Computed values

anti-NiAs-type niobium(III) nitride(10-10) surface, 7.7 Å slab | DFT-PBEsol | density of states within about 0.2 eV of the Fermi level 0.470 states/eV per atom
InPb4Te5(100) surface [I4/mmm], 4.5 Å slab | r2SCAN+SOC (remark: doubtful) | density of states within about 0.2 eV of the Fermi level 0.176 states/eV per atom